Calculated properties

Q: What does DFT (PBEsol) give for CaZn2Al2Ge2 in P-3m1?
A: The volume per atom is 20.1 Å³ per atom.

Task: estimate the r2SCAN+rVV10 result for Al2(CN2)3 in R-3c, #167.
Answer: magnetic moment 0.00 μB per atom

Q: What does perturbation theory (r2SCAN) give for In4Al4SnSiTe8 in P-4 (temperature: 600, bands: hse06, carriers: electrons, doping: 19)?
A: The electronic contribution to the dielectric constant as entered in AMSET is 9.3.

Q: What does hybrid DFT (HSE06) give for beta-Y2Si2O7 in C2/m, #12?
A: The computed band gap is 6.62 eV.